First-principles data

Ti4GeSe8 (R-3m) was studied in DFT (r2SCAN), where its bulk modulus B equals 42 GPa.
Within r2SCAN+rVV10, ordered Mg0.5Zn0.5Se (Pmn2_1) is found to have a bulk modulus B of 58 GPa.
Within DFT (r2SCAN), HfRh2IrB (P4/mmm) is found to have a bulk modulus B of 256 GPa.
Bi(N3)3 (P-1) was studied in r2SCAN+rVV10, where its bulk modulus B equals 26 GPa.
Ca2Pd4InSn3 (P-4m2) was studied in DFT (r2SCAN), where its bulk modulus B equals 84 GPa.
Sr2CoUO6 (P2_1/c) was studied in r2SCAN+U, where its bulk modulus B equals 127 GPa.
Y4GeS3 (R-3m) was studied in DFT (r2SCAN), where its bulk modulus B equals 84 GPa.
LiCdBO3 (P-1) was studied in DFT (r2SCAN), where its bulk modulus B equals 87 GPa.